DFT results

When neutral Vac_Ca in orthorhombic Ca2N3Nb (Cmc2_1, No. 36) (36-site supercell, all Δμ = 0 relative to the elemental phases) is calculated with MACE-MPA-0 (machine-learned potential), the defect formation energy is 5.02 eV.

When neutral Pt_Ga (8-fold site) in tetragonal Ga3MgPt4Sr2 (P-4m2, No. 115) (40-site supercell, all Δμ = 0 relative to the elemental phases) is calculated with PET-MAD-S 1.6 (machine-learned potential), the defect formation energy is 0.42 eV.

We ran r²SCAN on neutral Vac_Sn in orthorhombic Ge3Sn (Pmm2, No. 25) (32-atom cell, Sn-rich growth conditions) and found that its defect formation energy is 2.30 eV.

When neutral Vac_W in rhombohedral C5Hf2Ta2W (R-3m, No. 166) (40-site supercell, all Δμ = 0 relative to the elemental phases) is calculated with PET-OMAD-S (machine-learned potential), the defect formation energy is 2.25 eV.

When a neutral F interstitial in SnGe2 (Pmm2) (24-atom cell, Sn-rich) is calculated with SevenNet-l3i5 (machine-learned potential), the defect formation energy is -2.27 eV.

When neutral Se_i in triclinic Ac2MnO2Se2 (P-1, No. 2) (28-site supercell, all Δμ = 0 relative to the elemental phases) is calculated with HSE, the defect formation energy is 1.55 eV.

When neutral Vac_Y in tetragonal InN3ScY (P4/nmm, No. 129) (48-site supercell, all Δμ = 0 relative to the elemental phases) is calculated with AM05 (remark: doubtful: it includes the strain energy of another functional's geometry), the defect formation energy is 8.89 eV.

We ran HSE on a neutral Ge vacancy (5-fold site) in La2Zn4SnGe3 (P-4m2) (30-atom cell, from the pure elements) (remark: doubtful: it includes the strain energy of another functional's geometry) and found that its defect formation energy is -0.17 eV.

When neutral Vac_Te in antiperovskite HNa3Te (40-site supercell, all Δμ = 0 relative to the elemental phases) is calculated with HSE (remark: doubtful: it includes the strain energy of another functional's geometry), the defect formation energy is 4.31 eV.

We ran HSE on neutral Vac_Cd in tetragonal CdO2Zn (I-42d, No. 122) (32-site supercell, all Δμ = 0 relative to the elemental phases) (remark: doubtful: it includes the strain energy of another functional's geometry) and found that its defect formation energy is 5.09 eV.

When neutral Vac_Ir in tetragonal AlIr2TiY (I-4m2, No. 119) (25-site supercell, all Δμ = 0 relative to the elemental phases) is calculated with rVV10+SOC, the defect formation energy is 2.96 eV.

We ran GGA-PBEsol on neutral Vac_Ti (next to 12 Fe, 3 Pt and 1 Ti) in trigonal Fe8PtTi3 (P3m1, No. 156) (36-site supercell, all Δμ = 0 relative to the elemental phases) (remark: doubtful) and found that its defect formation energy is 4.44 eV.